Computed values

HSE gives the Al2Y6N (111) surface (space group Fm-3m) (16.4 Å film) a calculated band gap of 0.00 eV.

r2SCANh predicts that NbHf2TiO8 (space group Cmmm) has a calculated widest gap near the Fermi level of 2.311 eV, a calculated gap between filled and empty levels of 1.349 eV and a largest spin moment on one atom of 0.740 μB.

GGA-PBEsol predicts that ZnRu6V5 (space group Cmmm) has a bulk modulus of 270 GPa.

vdW-DF-C09 gives the In2Ag8Mg (100) surface (space group C2/m) (7.2 Å film) a calculated band gap of 0.00 eV.

HSE gives the (100) surface of Hf3CoGe2 (space group Pnma) (5.3 Å film) (remark: doubtful: it includes the strain energy of another functional's geometry) a surface energy of 1.94 J/m2.

r²SCAN predicts that a neutral N monovacancy (next to 1 B) in Ga2BN3 (space group Imm2) (30-atom cell) has a largest shift of a host atom of 0.448 Å.

r²SCAN predicts that Pd3AgCu3AuIn4 (space group P3m1) has a density of states within about 0.4 eV of the Fermi level of 0.311 states/eV per atom.

OFR2 predicts that ordered SrCaMg0.5Cd0.5P2 (space group Cm) has a formation energy of -1.10 eV/atom.